α-Al2O3 (R-3c), Al-site Mo, charge q = 0, 2S = 3, n_def = 1×10²⁰ cm⁻³, direction-averaged
functional: PBEsol (partly with r2SCAN force constants) + T-matrix and Boltzmann transport
remark: the same calculation in r2SCAN missed its lab check; leaves out scattering by the defect's spin or reorientation
thermal conductivity (lattice part, 200 K): 46.8 W m-1 K-1
thermal conductivity (lattice part, 400 K): 20.9 W m-1 K-1
thermal conductivity (lattice part, 600 K): 14.1 W m-1 K-1

3C-SiC (F-43m), Si-site Zn, neutral defect with 2 unpaired electrons, concentration 1 × 10²⁰ cm⁻³
functional: r2SCAN + T-matrix and Boltzmann transport
remark: this method missed its lab check; leaves out scattering by the defect's spin or reorientation; may not be converged in the phonon mesh; rough, as its spin state depends on the k-points
thermal conductivity (lattice part, 200 K): 264 W m-1 K-1
thermal conductivity (lattice part, 400 K): 156 W m-1 K-1
thermal conductivity (lattice part, 600 K): 114 W m-1 K-1